C<sub>6</sub>H<sub>6</sub>CoN<sub>8</sub>O<sub>4</sub> in C2/c; r2SCAN+rVV10; bulk over shear modulus: 1.82; longitudinal sound speed: 4.92 km/s; transverse sound speed: 2.77 km/s; mean sound speed: 3.08 km/s; Debye temperature: 432 K; minimum lattice thermal conductivity: 1.3 W/(m K)